DFT results

Q: What does r2SCAN+rVV10 give for one H2 molecule in 7 at.% F-doped silica glass (SiOF) modeled as Si36F8O68 (at the minimum-energy site of one simulation cell, centre 2.77 Å from the closest atom of the guest-free glass, closest contact H···F = 2.61 Å) (remark: not checked against measurements; the glass is a bond-switching model)?
A: The incorporation energy E_inc (free-gas reference, negative means bound) is -0.12 eV and the zero-point energy (ZPE) contribution to the energy of solution is 0.07 eV.

Q: What does DFT-r2SCAN give for an Na atom inserted into amorphous Ta50C25N25 (relaxed from the largest voids, site-averaged) (remark: not checked against measurements; a learned potential made the glass; the glass settled further at some sites)?
A: The solution energy relative to bulk Na is 1.27 eV.

Task: estimate the r2SCAN on r2SCAN+rVV10 geometries result for one Kr atom in amorphous Al2O3 (at one cell's lowest site, centred 0.66 Å from the nearest atom of the undisturbed glass, closest contact Kr to O 2.94 Å) (remark: not checked against measurements; a learned potential made the glass; bonds of the glass change).
Answer: incorporation energy E_inc (free-gas reference, negative means bound) 2.75 eV

Task: estimate the DFT-r2SCAN result for H trapped at a vacancy of Rh in RhAl in Pm-3m (H next to 1 Rh and 4 Al, including the vacancy's formation, H taken from H2 gas, removed Rh referred to the pure element) (remark: not checked against measurements).
Answer: heat of solution without zero-point correction 2.51 eV and zero-point-corrected energy of solution ΔE_sol 2.57 eV